First-principles data

- full-Heusler AlAu2Sc(110) surface, 6.9 Å thick layer: MS-B86bl (remark: doubtful: it includes the strain energy of another functional's geometry) γ_surf 1.14 J/m^2
- RhLaGe2(001) surface (space group Cmcm), 8.7 Å thick layer: vdW-DF2 (remark: doubtful: it includes the strain energy of another functional's geometry) γ_surf 0.70 J/m^2
- Al2GeSe(110) surface (space group I-42d), 4.1 Å thick layer: r2SCAN γ_surf 0.59 J/m^2
- Ta3Sc2C4(001) surface (space group C2/m), 20.6 Å thick layer: r2SCAN γ_surf 1.76 J/m^2
- Cu5Pd6Ge(010) surface (space group Cmmm), 6.3 Å thick layer: PBEsol γ_surf 1.73 J/m^2
- V2In2O7(110) surface (space group C2/m), 15.4 Å thick layer: PET-OMat-S (machine-learned potential) γ_surf 1.06 J/m^2
- FeFr3F6(110) surface (space group Fm-3m), 6.8 Å thick layer: HSE06 γ_surf 0.16 J/m^2
- NiPtCoSi3(11-20) surface (space group R3m), 7.4 Å thick layer: rMS-RPBEl (remark: doubtful: it includes the strain energy of another functional's geometry) γ_surf 1.63 J/m^2
- Al3Nb5(101) surface (space group I4/mcm), 11.3 Å thick layer: vdW-DF3-opt2 (remark: doubtful: it includes the strain energy of another functional's geometry) γ_surf 2.34 J/m^2
- RuRh2NiAl4 (space group P4mm), (110) surface, 6.3 Å film: r2SCAN+rVV10 γ_surf 2.37 J/m^2
- Pt4V(110) surface (space group I4/m), 8.7 Å thick layer: PET-OMAD-S (machine-learned potential) γ_surf 2.38 J/m^2
- ZnZr4Hf(110) surface (space group P4/mmm), 4.4 Å thick layer: optB88-vdW (remark: doubtful: it includes the strain energy of another functional's geometry) γ_surf 1.55 J/m^2
- RhWV2(110) surface (space group P4/mmm), 8.6 Å thick layer: vdW-DF2 (remark: doubtful: it includes the strain energy of another functional's geometry) γ_surf 2.01 J/m^2
- LaPdAs (space group P63/mmc), (11-20) surface, 8.7 Å film: r2SCAN γ_surf 1.20 J/m^2
- AgPt2Mo(110) surface (space group P4/mmm), 3.9 Å thick layer: PBEsol γ_surf 2.29 J/m^2
- Ru2Y3Ge4(010) surface (space group C2/m), 6.4 Å thick layer: N12 (remark: doubtful: it includes the strain energy of another functional's geometry) γ_surf 1.63 J/m^2